Simulation summary

CaCuPu2O8 in Cmmm was studied in r2SCAN, where its distance to the convex hull equals 121 meV atom⁻¹, its cohesion energy equals 5.36 eV/atom, its density equals 7.59 g/cm^3 and its ΔHf (incl. SOC) equals -2.505 eV/atom.
CmAs in Fm-3m was studied in r²SCAN+rVV10, where its bulk elastic modulus equals 77 GPa.
Within r²SCAN+U, Sr3Co2WO9 in C2/m, no. 12 is found to have an effective valence band density of states (300 K) of 1e+20 cm⁻³, a valence-band separation Ev1 − Ev2 within the VBM spin channel of 0.11 eV and a ΔE to VB top of opposite spin of 0.32 eV.
Within r2SCAN, Ta2V3W6 in C2/m, no. 12 is found to have a total spin magnetic moment with spin-orbit coupling of 0.97 μB per formula unit.
Within r2SCAN, Ta3Pt5 in P4/mmm, no. 123 is found to have a volume of 16.4 A^3/atom.
Within r2SCAN, LaAgCu2F8 in I-4, no. 82 is found to have a C11 of 127 GPa, a C12 of 85.1 GPa, a C13 of 39.1 GPa, a C33 of 37.9 GPa, a C44 of 12.8 GPa and a C66 of 43.5 GPa.
Within r2SCAN, Mn6AlGe in P4/mmm (remark: metallic, and in good metals electrons carry most of the heat) is found to have an electronic thermal conductivity at room temperature from the Wiedemann–Franz law (PBEsol) of 9.4 W m⁻¹ K⁻¹, a bulk modulus divided by modulus of rigidity of 1.32, a longitudinal sound velocity vL of 5.42 km/s, a transverse acoustic velocity of 3.33 km/s, a Debye sound velocity vD of 3.67 km/s, a Debye temperature (ΘD) of 458 K and a minimum lattice thermal conductivity of 1.2 W m⁻¹ K⁻¹.
Within r2SCAN, Ca6AuIn5 in Cmmm is found to have a hyperbolic bandwidth of 0.00 eV and an absorptive part ε2 of the interband dielectric function averaged from 800 to 2500 nm of 20.